Task: estimate the SevenNet-0+D3(BJ) (machine-learned potential) result for Rb2LiRhBr6 (space group P-3m1) (+3% uniaxial strain along [11-20]).
Answer: ΔE vs. the undeformed cell 1.322 meV atom⁻¹ and stress along the uniaxial loading direction (positive for tension) 0.488 GPa

Task: estimate the PBEsol result for AlCuSTe (space group I2₁2₁2₁) (remark: without LO-TO splitting).
Answer: maximum zone-center phonon frequency (no LO-TO splitting) 385 cm-1